First-principles data

HfNb3Si2C6 (P3m1) by r2SCAN → E_f -0.06 eV/atom
MgCd2S2Te (P3m1, no. 156), pressure: 3 GPa by GW (G0W0 from PBE) → computed lowest direct bandgap 0.803 eV
B2PSb (C2/m, no. 12) by HSE06 → computed energy band gap 0.00 eV
PbZn4Te5 (Imm2, no. 44) by PBEsol → computed lowest direct bandgap 1.559 eV
ordered AlP0.5As0.5 (P-4m2, no. 115), under biaxial strain of -3% in the (110) plane by r2SCAN0 → computed lowest direct bandgap 2.778 eV
ordered Ga0.5Al0.5As (Pmm2, no. 25) by vdW-DF2 (remark: doubtful: it includes the strain energy of another functional's geometry) → E_f -0.45 eV/atom
Mg2Al2S3Te2 (P-3m1), -0.8% biaxial strain in the (0001) plane by LDA → computed energy band gap 2.22 eV
CoRh7 (Fm-3m, no. 225) by TM (remark: not the ground state) → electronic density of states near the Fermi level (within about 0.2 eV) 1.194 states/eV per atom, near-EF spin polarization -1.19 %, largest local magnetic moment (spin contribution) 2.092 μ_B
InAl2NP2 (P3m1, no. 156), pressure: 8 GPa by PBEsol (remark: without LO-TO splitting) → maximum zone-center phonon frequency (no LO-TO splitting) 726 cm⁻¹
ordered Sn0.25Si0.75O2 (Pmmm, no. 47) by rigid-ion Morse (force field) → bulk modulus B 284 GPa
CaZnOSe (P63mc, no. 186) by SCAN → direction-averaged hole mass mh (harmonic mean) 0.401 m_e
AgAl (P4mm, no. 99) by r2SCAN → computed energy band gap 0.00 eV
Cs3RbHFBr2 (Pm, no. 6) by PBEsol → conduction-band effective mass 0.68 m_e
EuIrGe2 (R-3m) by HSE06 → bulk modulus B 87 GPa
Ag2CuVTe4 (P-42m, no. 111) by HSE06 → computed energy band gap 1.20 eV
PtAg3 (Pm-3m, no. 221) by HSE06 (remark: doubtful) → electronic density of states near the Fermi level (within about 0.2 eV) 0.220 states/eV per atom